Calculated properties

KCaAt3 [P63/mmc] by HLE17 → electron band mass 1.06 m_e
Ag3AuS2 [R32] by GGA-PBEsol → electron band mass 0.41 m_e
NaAlP2Se6 [C2] by r2SCAN+D3(BJ) → electron band mass 0.34 m_e
Li3YAs2 [P-3m1] by r2SCAN meta-GGA → electron band mass 0.33 m_e
In3Al2P4Sb [Imm2] by GGA-PBEsol → electron band mass 0.11 m_e
Rb5HBr3F [Cm] by r2SCAN meta-GGA → electron band mass 0.76 m_e
SrH4O2Br2 [C2/m] by HSE06 hybrid DFT → electron band mass 0.45 m_e
YAgSeS [P3m1], 1 + 1 superlattice by DFT-LDA → electron band mass 0.22 m_e
Ca2CdZnSe4 [R3m] by DFT-LDA → electron band mass 0.14 m_e
InSbS3 [C2/m] by rVV10 → electron band mass 0.42 m_e
InGaB2N4 [R3m] by r2SCAN+rVV10+SOC → electron band mass 0.34 m_e
CsIrTe2 [P6_3/mmc] by DFT-LDA → electron band mass 0.22 m_e
CsNaSeF6 [P312] by GGA-PBEsol → electron band mass 1.69 m_e
MgAg2SiSe4 [I-42m] by GGA-PBEsol → electron band mass 0.11 m_e
CsRb4I4Cl [Immm] by GGA-PBEsol → electron band mass 0.34 m_e
B5N2PAs2 [Cm] by r2SCAN+SOC → electron band mass 0.47 m_e
Cd2HgSeTeS [C2] by r2SCAN+D3(BJ) → electron band mass 0.06 m_e
SrScF5 [P-1] by GGA-PBEsol (remark: doubtful) → electron band mass 3.72 m_e
Cd5HgSTe5 [P3m1] by r2SCAN meta-GGA → electron band mass 0.07 m_e
B3N2As [R32] by r2SCAN+rVV10 → electron band mass 0.86 m_e
SrAl2Ge2O8 [P-3] by AK13 → electron band mass 0.66 m_e
Cd2SnS2Te [P3m1] by GGA-PBEsol → electron band mass 0.22 m_e
Lu2WO6 [I-42m] by r2SCAN+rVV10 → electron band mass 2.38 m_e
LiAg3I4 [I-42m] by TM → electron band mass 0.25 m_e